DFT results

Calculations on a MoFePt₂(110) slab in P4/mmm (3.8 Å slab) with PBE yield a work function of 4.5 eV.